Task: estimate the r2SCAN result for cubic cesium hexafluoroscandate (space group Fm3̄m).
Answer: atomic volume 22.4 A^3/atom

Task: estimate the PET-OMat-S (machine-learned potential) result for Ti4Au (space group Fmmm).
Answer: bulk elastic modulus 110 GPa

Task: estimate the BEEF-vdW result for monoclinic C₃H₉Br₂ITe (space group C2/c) (remark: doubtful).
Answer: orientationally averaged effective hole mass (harmonic average) 5.710 m₀

Q: What does LDA give for CaPdCuGa2 (space group I-4m2) (at 10 GPa)?
A: The mean density of states in a window of roughly ±0.2 eV centred on EF is 0.490 states/eV per atom.